PBE predicts that ordered Ta0.2Nb0.8C (R-3m) (+4.5% (0001) biaxial strain, out-of-plane dimension fixed) has a strain energy Es of 91.67 meV atom⁻¹ and an average in-plane stress (tensile positive) of 26.41 GPa.